Formula, Space group, Case, Functional, Remark, Result
CaMg2Sb2, P-3m1, +1% biaxial strain in the (0001) plane, PBEsol, -, strain normal to the (0001) plane -0.667 %
GaNbO4, F-43m, -, MACE-MPA-0 (machine-learned potential), -, longitudinal speed of sound in a polycrystal 6.413 km/s; transverse speed of sound in a polycrystal 2.593 km/s; elastic Debye temperature 295.0 K
Nb2C, P-3m1, (10-10) in-plane biaxial strain of +2.4%, HISS, without LO-TO splitting, top optical phonon 668 cm-1
InAl3N3As, R3m, (0001) in-plane biaxial strain of +0.75%, vdW-DF2, -, "density of states within about 0.2 eV of the Fermi level 0.113 states/eV per atom; energy relative to the unstrained cell 0.971 meV/atom; mean in-plane stress, positive in tension 1.440 GPa"
Sr2MnO2Cl2, I4/mmm, -, PET-OMat-S (machine-learned potential), -, volume 19.3 Å³/atom
BaCd5, P6/mmm, in the unit cell of BaAg5, HSEsol+SOC, doubtful, density of states within about 0.2 eV of the Fermi level 0.339 states/eV per atom
InAl2BAs4, Amm2, -, PET-MAD-S 1.6 (machine-learned potential), without LO-TO splitting, top optical phonon 517 cm-1
YCuSn, P4/nmm, -, r2SCAN, -, density 6.826 g/cm³; mean distance to the nearest neighbour 2.800 Å; lattice constant a 4.419 Å; lattice constant c 6.757 Å; mean distance from the Y site to its 10 nearest neighbours 3.126 Å